Simulation summary

RPBE//rev-vdW-DF2 gives Ru(0001): cyclo[CH(CH<sub>2</sub>CH<sub>3</sub>)CH<sub>2</sub>CH<sub>2</sub>CH<sub>2</sub>CH<sub>2</sub>]* → cyclo[C(CH<sub>2</sub>CH<sub>3</sub>)CH<sub>2</sub>CH<sub>2</sub>CH<sub>2</sub>CH<sub>2</sub>]* + H* an energy of the transition state relative to the gas-phase reactant of 1.83 eV. RPBE//rev-vdW-DF2 predicts that the reaction cyclo[CH2CH2CH2CHCH]* → cyclo[CH2CH2CHCHCH]* + H* on Si-terminated C54-TiSi2(111) has an energy of the transition state relative to the gas-phase reactant of 1.30 eV. RPBE//rev-vdW-DF2 predicts that the reaction NiCp2* → Ni(Cp)* + (Cp)* on Ni/Si-terminated NiSi(111) precovered with 1.9 (Cp) per nm² (1.54 nm² cell) (remark: any barrier to entering the layer is left out; DFT didn't follow the whole path) has an energy of the transition state relative to the gas-phase reactant of 1.75 eV. rev-vdW-DF2 predicts that N<sub>2</sub>H<sub>4</sub>* → NH<sub>2</sub>NH* + H* on Mo(110) already carrying 8.0 × 10¹⁴ O adatoms/cm² (slab area 1.12 × 10⁻¹⁴ cm² per cell) (remark: this method missed its lab check on clean surfaces' barriers; the barrier may be too high, as the path starts above the reactants' lowest state; any barrier to entering the layer is left out) has an energy of the transition state relative to the gas-phase reactant of -0.76 eV. r2SCAN+rVV10//rev-vdW-DF2 predicts that the dissociation of adsorbed CH<sub>3</sub>OH into adsorbed CH<sub>3</sub>O and H on CO-precovered Rh(111) (6.0 CO per nm²) (slab area 1.01 × 10⁻¹⁴ cm² per cell) (remark: the same calculation in rev-vdW-DF2 missed its lab check on clean surfaces' barriers; any barrier to entering the layer is left out; the slab's lower magnetic state isn't used) has an energy of the transition state relative to the gas-phase reactant of 0.02 eV. r2SCAN+rVV10//rev-vdW-DF2 predicts that CH<sub>3</sub>NH<sub>2</sub>* → CH<sub>3</sub>NH* + H* on the Si-terminated NbSi<sub>2</sub>(10-12) surface (remark: the same calculation in rev-vdW-DF2 missed its lab check) has an energy of the transition state relative to the gas-phase reactant of -0.14 eV. RPBE//rev-vdW-DF2 predicts that Si<sub>3</sub>H<sub>8</sub>* → SiH<sub>3</sub>SiH<sub>2</sub>* + SiH<sub>3</sub>* on Si-terminated IrSi(011) (lattice parameters b < a < c) (remark: it probably has a faster way to split; only an estimate, as no saddle converged) has an energy of the transition state relative to the gas-phase reactant of 0.70 eV. RPBE//rev-vdW-DF2 predicts that the reaction Ru(acac)2(CO)2* → Ru(CH3C(O)CC(CH3)O)(acac)(CO)2* + H* on Al-terminated RuAl(100) precovered with 1.9 acac per nm² (1.61 nm² cell, acac: acetylacetonate) (remark: the barrier may be too high, as the path starts above the reactants' lowest state; any barrier to entering the layer is left out) has an energy of the transition state relative to the gas-phase reactant of 1.77 eV. rev-vdW-DF2 predicts that the reaction AlH2(acac)* → AlH2* + acac* on Al-terminated θ-CuAl2(001) (acac: acetylacetonate) (remark: this method missed its lab check; DFT didn't follow the whole path) has an energy of the transition state relative to the gas-phase reactant of -1.24 eV. optB88-vdW//rev-vdW-DF2 predicts that the reaction AlH2(Cp)* → AlH(Cp)* + H* on Al/Ir-terminated IrAl(110) (remark: the same calculation in rev-vdW-DF2 missed its lab check; the saddle has no imaginary mode on a rigid slab) has an energy of the transition state relative to the gas-phase reactant of -3.43 eV. RPBE//rev-vdW-DF2 gives the reaction Ni(CH2CHCH2)(Cp)* → Ni(cyclo[CCHCHCHCH])(CH2CHCH2)* + H* on Al/Ni-terminated NiAl(110) precovered with 3.2 I per nm² (slab area 0.94 × 10⁻¹⁴ cm² per cell) an energy of the transition state relative to the gas-phase reactant of 1.75 eV and an energy of the transition state less that on the clean surface, both relative to the gas of 0.25 eV. rev-vdW-DF2 gives surface decomposition of SiCl<sub>2</sub>I<sub>2</sub>* to SiCl<sub>2</sub>I* + I* on the Si termination of tetragonal-phase MoSi<sub>2</sub>(112) (remark: this method missed its lab check) an energy of the transition state relative to the gas-phase reactant of -0.80 eV. r2SCAN+rVV10//rev-vdW-DF2 predicts that the conversion of surface-bound SiCl<sub>3</sub>N(C(CH<sub>3</sub>)(NCH(CH<sub>3</sub>)<sub>2</sub>))(CH(CH<sub>3</sub>)<sub>2</sub>) to surface-bound SiCl<sub>2</sub>N(C(CH<sub>3</sub>)(NCH(CH<sub>3</sub>)<sub>2</sub>))(CH(CH<sub>3</sub>)<sub>2</sub>) plus one chlorine adatom on the cobalt/silicon-terminated (100) face of CoSi (remark: the same calculation in rev-vdW-DF2 missed its lab check; the slab's lower magnetic state isn't used) has an energy of the transition state relative to the gas-phase reactant of -0.53 eV. RPBE//rev-vdW-DF2 gives the *BH<sub>2</sub>N(C(CH<sub>3</sub>)(NCH(CH<sub>3</sub>)<sub>2</sub>))(CH(CH<sub>3</sub>)<sub>2</sub>) → *BHN(C(CH<sub>3</sub>)(NCH(CH<sub>3</sub>)<sub>2</sub>))(CH(CH<sub>3</sub>)<sub>2</sub>) + *H step on copper (111) an energy of the transition state relative to the gas-phase reactant of 1.51 eV. RPBE//rev-vdW-DF2 gives the elementary step CH<sub>4</sub>* + * → CH<sub>3</sub>* + H* on Ir(211) an energy of the transition state relative to the gas-phase reactant of 0.48 eV. RPBE//rev-vdW-DF2 predicts that the reaction Ti(N(CH3)2)3(Cp)* → Ti(N(CH3)2)2(Cp)* + N(CH3)2* on Al-terminated γ-TiAl(110) (remark: may include the slab's own magnetism) has an energy of the transition state relative to the gas-phase reactant of 1.44 eV.